According to r2SCAN+rVV10, Al(111) slab, initially bare, with N surface coverage of 1.2 atoms per square nanometre (0.83 nm^2 surface supercell) (remark: a rebuilt layer, which a real surface needn't reach; from a provisional projection) has an initial mean ICOHP of intact Al–Al backbonds, surface Al later bonded to 1 added N of -1.83 eV and a post-modification mean ICOHP of surviving Al-Al back bonds at surface Al bonded to 1 added N of -1.72 eV.